Computed values

When the (010) surface of PtGe2 [Pnnm] (9.3 Å film) is calculated with LDA, the work function is 4.92 eV.
We ran revPBE on the (0001) face of NiSi2 [No. 164] (15.9 Å thin film) and found that its work function is 5.29 eV. As measured, NiSi2 (Fm-3m) has a work function of 5.03 eV.
We ran r²SCAN+SOC on the (010) face of ordered Zr0.5Ti0.5Si [No. 31] (6.7 Å thin film) and found that its work function is 2.58 eV.
When the (110) face of ordered Hf0.5Zr0.5N [No. 123] (9.0 Å thin film) is calculated with PBE, the work function is 2.12 eV.
When the (10-10) face of TaW2 [No. 164] (7.9 Å thin film) is calculated with r2SCAN, the work function is 4.29 eV.
When a (010)-oriented slab of PdNiSi2 (thickness ≈ 11 Å, indices referred to the ordered cell, Ge substituted for the outermost Si) is calculated with PBEsol, the work function is 4.67 eV.
We ran PBE on the (11-20) face of Ag3Al4 [No. 160] (4.4 Å thin film) and found that its work function is 4.22 eV.
When the (010) face of TiPtSi2 [No. 26] (13.3 Å thin film) is calculated with optB86b-vdW, the work function is 4.89 eV.